- SrHg2In2 (space group I4/mmm): r2SCAN+rVV10 net magnetization 0.00 Bohr magnetons per atom
- SrSi₆N₈ (space group Imm2): hybrid DFT (HSE06) net magnetization 0.00 Bohr magnetons per atom
- YCu₂Si₂ (space group I4/mmm): DFT (PBEsol) net magnetization 0.00 Bohr magnetons per atom
- Ra₁₀(PO₄)₆S (space group P3̄): DFT (r2SCAN) net magnetization 0.00 Bohr magnetons per atom
- Ra₃BiO (space group Pm3̄m): r2SCAN+rVV10 net magnetization 0.00 Bohr magnetons per atom
- Sc₃AlO₆ (space group R3̄): r2SCAN+rVV10 net magnetization 0.00 Bohr magnetons per atom
- FeIr₇ (space group Fm3̄m): DFT (r2SCAN) net magnetization 0.00 Bohr magnetons per atom
- CaYAl₄ (space group F4̄3m): DFT (r2SCAN) net magnetization 0.00 Bohr magnetons per atom